Crystal & Space group & Method & Volume [Å³ per atom] \\
\hline
ordered Hf$_{0.5}$Zr$_{0.5}$GeO$_{4}$ & I$\bar{4}$ & GGA-PBEsol & 10.4 \\